## reaction NiCp(NO)* → Ni(NO)* + (Cp)* on Ni(111)
harmonic transition-state theory on rev-vdW-DF2 results
remark: this method missed its lab check on barriers; only an estimate, as no saddle converged
lg(k<sub>fwd</sub>/s⁻¹) at 200 °C: 6.8
lg(k<sub>fwd</sub>/s⁻¹) at 300 °C: 7.7
lg(k<sub>fwd</sub>/s⁻¹) at 400 °C: 8.4
log10 of the reactive uptake coefficient per gas-surface collision at T = 300 °C: 0.0

## PH<sub>3</sub>* dissociating to PH<sub>2</sub>* + H* on Al/Cu-terminated η2-CuAl(001) (b < c < a)
harmonic transition-state theory on RPBE//rev-vdW-DF2 results
lg(k<sub>fwd</sub>/s⁻¹) at 200 °C: 7.3
lg(k<sub>fwd</sub>/s⁻¹) at 300 °C: 8.1
lg(k<sub>fwd</sub>/s⁻¹) at 400 °C: 8.8
lg(k<sub>rev</sub>/s⁻¹) at 300 °C, site-normalised, unit coverages: 2.4
log10 of the reactive uptake coefficient per gas-surface collision at T = 300 °C: -5.2

## reaction Co(iPr-amd)2* → Co(CH3CH(CH3)NC(CH2)NCH(CH3)CH3)(iPr-amd)* + H* on Co/Si-terminated CoSi2(110), iPr-amd: N,N'-diisopropylacetamidinate
harmonic transition-state theory on RPBE//rev-vdW-DF2 results
remark: may be bound too weakly, as this method favours another spin; the barrier may be far too high, as the path may not begin at the reactant's lowest pose; the reactant is unbound in this method, so this means little
lg(k<sub>fwd</sub>/s⁻¹) at 200 °C: 4.5
lg(k<sub>fwd</sub>/s⁻¹) at 300 °C: 5.8
lg(k<sub>fwd</sub>/s⁻¹) at 400 °C: 6.7

## the reaction Ru(acac)3* + H* → Ru(acac)2* + Hacac* on Ru(10-15), Hacac: acetylacetone (enol), acac: acetylacetonate
harmonic transition-state theory on RPBE//rev-vdW-DF2 results
remark: the path may rise further; the barrier may be far too high, as the path may not begin at the reactant's lowest pose; only an estimate, as no saddle converged
log10 of the forward rate constant in s⁻¹ at 200 °C, per site at unit coverages: 7.1
log10 of the forward rate constant in s⁻¹ at 300 °C, per site at unit coverages: 8.0
log10 of the forward rate constant in s⁻¹ at 400 °C, per site at unit coverages: 8.6
lg(k<sub>rev</sub>/s⁻¹) at 300 °C, site-normalised, unit coverages: -1.0

## surface step Si<sub>3</sub>H<sub>8</sub>(ads) → SiH<sub>3</sub>SiH<sub>2</sub>(ads) + SiH<sub>3</sub>(ads) on RuSi(110) (CsCl type, Ru/Si termination) with 14.4 preadsorbed Si per nm², supercell area of 0.97 nm²
harmonic transition-state theory on rev-vdW-DF2 results
remark: this method missed its lab check on clean surfaces' barriers
lg(k<sub>fwd</sub>/s⁻¹) at 200 °C: 0.5
lg(k<sub>fwd</sub>/s⁻¹) at 300 °C: 2.5
lg(k<sub>fwd</sub>/s⁻¹) at 400 °C: 3.9
log10 of the reactive uptake coefficient per gas-surface collision at T = 300 °C: -9.8

## the reaction SiH3Cl* → SiH2Cl* + H* on Co/Si-terminated CoSi(100) precovered with 13.7 Si per nm², 1.17 nm² cell
harmonic transition-state theory on rev-vdW-DF2 results
remark: this method missed its lab check on clean surfaces' barriers
lg(k<sub>fwd</sub>/s⁻¹) at 200 °C: 6.1
lg(k<sub>fwd</sub>/s⁻¹) at 300 °C: 7.0
lg(k<sub>fwd</sub>/s⁻¹) at 400 °C: 7.6
lg(k<sub>rev</sub>/s⁻¹) at 300 °C, site-normalised, unit coverages: -0.5
log10 of the reactive uptake coefficient per gas-surface collision at T = 300 °C: -5.1

## cyclo[CCHCHCHCH]* → CHCHCHCHC* on Pt(111)
harmonic transition-state theory on r²SCAN+rVV10//rev-vdW-DF2 results
remark: the same calculation in rev-vdW-DF2 missed its lab check on barriers
lg(k<sub>fwd</sub>/s⁻¹) at 200 °C: -0.3
lg(k<sub>fwd</sub>/s⁻¹) at 300 °C: 2.1
lg(k<sub>fwd</sub>/s⁻¹) at 400 °C: 3.8
lg(k<sub>rev</sub>/s⁻¹) at 300 °C: -3.8

## elementary step CH<sub>3</sub>OH* → CH<sub>3</sub>* + OH* over Ir(111) in the presence of 2.9 preadsorbed CH<sub>2</sub>CHCH<sub>2</sub> species per nm², supercell area of 1.03 nm²
harmonic transition-state theory on r²SCAN+rVV10//rev-vdW-DF2 results
remark: the same calculation in rev-vdW-DF2 missed its lab check on clean surfaces' barriers; the program warned about an electronic state; a lower path, on which other bonds change too, may exist
lg(k<sub>fwd</sub>/s⁻¹) at 200 °C: -7.3
lg(k<sub>fwd</sub>/s⁻¹) at 300 °C: -3.9
lg(k<sub>fwd</sub>/s⁻¹) at 400 °C: -1.4
lg(k<sub>rev</sub>/s⁻¹) at 300 °C, site-normalised, unit coverages: -6.0
common logarithm of the reaction probability per surface collision from the gas phase at 300 °C, layer blocking not included: -14.4